When In<sub>2</sub>VO<sub>4</sub>(AsO<sub>4</sub>) in Amm2 is calculated with B3LYP, the formation energy from the elements is -1.87 eV atom⁻¹.

When HfV2O7 in Pmmn is calculated with r2SCAN+U, the formation energy from the elements is -2.75 eV atom⁻¹.

We ran r2SCAN+rVV10 on CuReCl<sub>4</sub> (copper rhenium chloride) in P6<sub>3</sub>mc and found that its formation energy from the elements is -0.78 eV atom⁻¹.

When TaPd<sub>2</sub>Pt intermetallic in I4/mmm is calculated with r2SCAN meta-GGA, the formation energy from the elements is -0.59 eV atom⁻¹.

When Ti<sub>3</sub>NbAl<sub>2</sub> intermetallic in P-3m1 is calculated with r2SCAN meta-GGA, the formation energy from the elements is -0.36 eV atom⁻¹.

When Sc<sub>6</sub>Rh<sub>8</sub>Pb<sub>3</sub> intermetallic in P-3m1 is calculated with r2SCAN meta-GGA, the formation energy from the elements is -0.81 eV atom⁻¹.

When MgMn3Mo4O16 in Cm is calculated with r2SCAN+U, the formation energy from the elements is -2.13 eV atom⁻¹.

We ran HSE06+D3 on BeBr2 in Ibam and found that its formation energy from the elements is -1.09 eV atom⁻¹. In the lab, it shows a formation enthalpy of -88 kcal/mol.